K2NaRhBr6 (P21/c)
functional: r2SCAN+rVV10
shortest Rh–Br distance: 2.50 Å
shortest Na–Br distance: 2.88 Å
shortest K–Br distance: 3.22 Å

monoclinic Cs3NaAg2P2 (Pm)
functional: r2SCAN+rVV10
shortest Ag–P distance: 2.42 Å
shortest Na–P distance: 3.04 Å
shortest Cs–P distance: 3.47 Å
shortest Cs–Na distance: 3.63 Å

tetragonal PdGaSb (P42/mmc)
functional: r²SCAN
shortest Pd–Ga distance: 2.72 Å
shortest Pd–Sb distance: 2.72 Å

Ca3LaAg2 (Pmc21)
functional: r²SCAN
shortest Ca–Ag distance: 3.09 Å
shortest La–Ag distance: 3.24 Å

orthorhombic HfTa5Ru6 (Cmmm)
functional: r²SCAN
shortest Ta–Ru distance: 2.68 Å
shortest Hf–Ru distance: 2.77 Å

monoclinic rhodium(III) iodide (C2/m)
functional: r2SCAN+rVV10
shortest Rh–I distance: 2.67 Å

rhombohedral NiIrPt2 (R3m)
functional: r²SCAN
shortest Ni–Ir distance: 2.54 Å
shortest Ni–Pt distance: 2.61 Å
shortest Pt–Pt distance: 2.72 Å

orthorhombic Ta6Ru5Pt (Immm)
functional: r²SCAN
shortest Ta–Ru distance: 2.69 Å
shortest Ta–Pt distance: 2.80 Å

cubic Cs2RbCeCl6 (Fm-3m)
functional: r2SCAN+U
shortest Ce–Cl distance: 2.74 Å
shortest Rb–Cl distance: 3.09 Å
shortest Cs–Cl distance: 4.13 Å

monoclinic GaSn2 (C2/m)
functional: r²SCAN
shortest Ga–Sn distance: 2.93 Å

orthorhombic KZnPuSe3 (Cmcm)
functional: r2SCAN+rVV10
shortest Zn–Se distance: 2.42 Å
shortest Pu–Se distance: 2.91 Å
shortest K–Se distance: 3.31 Å

Sr2CaSn2 (P4/mbm)
functional: r²SCAN
shortest Sn–Sn distance: 2.93 Å
shortest Ca–Sn distance: 3.38 Å
shortest Sr–Sn distance: 3.48 Å